Simulation summary

SnSb2Te4, sheet by LDA → electron affinity (EA) 4.66 eV